Calculated properties

Pt on Si's site in alpha-quartz SiO2 in P3221 (charge +1, spin 1/2, about C2 symmetry, nucleus: Pt with 4 O at 1.83 to 1.89 Å, part of the defect and with the most spin) was studied in HSE06 (remark: transition-metal guests' couplings missed their lab check; the ground state is unsure; the orbital term is left out, and may be large), where its b(¹⁹⁵Pt) (A∥ = a_iso + 2b) equals -56.3 MHz.
Pt_{i} in diamond cubic Si (charge +1, spin 1/2, about C2h symmetry, nucleus: Pt with 6 Si at 2.38 to 2.43 Å, part of the defect, 2.38 Å from the atom with the most spin) was studied in PBEsol on HSE06 geometries (remark: transition-metal guests' couplings missed their lab check; probably depends on the cell's size; the orbital term is left out, and may be large), where its b(¹⁹⁵Pt) (A∥ = a_iso + 2b) equals -15.7 MHz.